{"formula": "hcp Pt (11-20) surface", "sg": "P6_3/mmc", "case": "8.3 Å thick", "xc": "GGA-PBE", "D(E) averaged from about 0.2 eV below to about 0.2 eV above E_F [states/eV per atom]": 2.153}